## triclinic niobium dioxide (P-1)
DFT-r2SCAN results
bulk modulus: 138 GPa
expt.: NbO2 (phase not stated): bulk modulus 236 GPa (298 K, adiabatic)

## orthorhombic Ni4B3
DFT-r2SCAN results
bulk modulus: 277 GPa

## monoclinic CaSn(PO4)2 (C2/m)
DFT-r2SCAN results
bulk modulus: 78 GPa

## ZrBe13 (Fm-3c)
DFT-r2SCAN results
bulk modulus: 127 GPa
expt.: bulk modulus 122 GPa (D2_3)